According to DFT-LDA, the (001) surface of tetragonal WSi2 (I4/mmm) (11.8 Å film) (remark: doubtful: it includes the strain energy of another functional's geometry) has a specific surface energy of 2.8 J m-2.
According to DFT (PBEsol), S substituting for As (next to 6 Ir and 3 Sc) in ScIrAs (P-62m) (16.7% S) has an electronic density of states near the Fermi level (within about 0.4 eV) of 0.425 states/eV per atom.